Task: estimate the r2SCAN result for the (101) surface of PbCu8Si3Se12 (P1).
Answer: surface energy 0.29 J/m²

Q: What does PBEsol give for BCo10Ni2P11 (Pm)?
A: The net magnetic moment is 0.00 μB per atom.

Q: What does r2SCAN give for Ag2Hg2S2Se3Si (C2)?
A: The binding energy of a hydrogen-like donor is 6.1 meV, the orbital radius of a hydrogen-like donor is 62.8 Å and the static permittivity that screens a point charge is 18.7.

Q: What does r2SCAN give for C3MgTa2 (C2/m)?
A: The computed band gap is 0.00 eV.

Task: estimate the r2SCAN+rVV10 result for AlAs2CsLi4S (Ibam).
Answer: density 3.35 g/cm³, energy above competing phases 29 meV/atom and cohesive energy 3.25 eV/atom

Task: estimate the r2SCAN result for the (12-31) surface of CrFe2 (P-3m1).
Answer: surface energy 2.52 J/m²

Q: What does r2SCAN give for perovskite BaS3Zr?
A: The electronic permittivity by r2SCAN is 8.26.

Task: estimate the r2SCAN result for BaAl4O7 (Pnma).
Answer: volume 13.5 Å³ per atom

Q: What does r2SCAN+rVV10 give for AlInO6W (P321)?
A: The density is 7.21 g/cm³, the energy above competing phases is 16 meV/atom and the cohesive energy is 6.04 eV/atom.

Q: What does r2SCAN give for the (13-1) surface plane of AgAu2InO6Sc2 (C2/m)?
A: The ionization potential is 5.26 eV.

Q: What does r2SCAN give for Fe13O20 (P21/c)?
A: The shear modulus is 84 GPa and the Young's modulus is 221 GPa.

Q: What does r2SCAN give for the (10-11) surface plane of Mo3TcV4 (R-3m)?
A: The work function is 3.82 eV.

Q: What does r2SCAN give for the (001) surface of Zn26PdO27 (I4/mmm)?
A: The surface energy is 0.69 J/m².

Q: What does band alignment in G0W0 (on r2SCAN's bands) give for the (001) surface plane of GeO32Ti12W2 (C2) (remark: about 0.5 eV more on a face of like energy; a learned potential puts a cut that couldn't be used 0.15 J/m² lower)?
A: The ionisation energy by G0W0 is 8.16 eV and the electron affinity by G0W0 at the most stable face is 4.22 eV.

Task: estimate the r2SCAN result for Al6F19 (P1).
Answer: formation energy -3.68 eV per atom

Q: What does r2SCAN+rVV10 give for Na6S5Se (P-62m)?
A: The net magnetic moment is 0.00 μB per atom.

Task: estimate the r2SCAN result for Ru7TaTi6 (R-3).
Answer: bulk modulus 236 GPa

Task: estimate the HSE06 result for LuMoO3 (Pnma).
Answer: computed least direct gap 2.81 eV and computed band gap with spin-orbit coupling 2.79 eV

Task: estimate the HSE06 result for MgTiO2 (P-6m2).
Answer: computed band gap 1.47 eV

Task: estimate the r2SCAN+rVV10 result for the (010) surface plane of AlAs2Cs4Li3Te2 (Pccm).
Answer: semilocal ionisation energy 1.79 eV and semilocal electron affinity -0.07 eV

Q: What does r2SCAN give for the (100) surface plane of Ga6KPt (P4/nmm)?
A: The surface energy is 0.73 J/m².

Task: estimate the r2SCAN result for the (0001) surface plane of BaIr3Rh3Tb2 (P-3m1).
Answer: work function 2.18 eV

Q: What does r2SCAN+rVV10 give for Ag8B8GdHg14LiSe32 (P-4)?
A: The density is 7.09 g/cm³, the energy above competing phases is 69 meV/atom and the cohesive energy is 3.04 eV/atom.

Task: estimate the r2SCAN result for Ca3Ga (Cmcm).
Answer: formation energy -0.30 eV per atom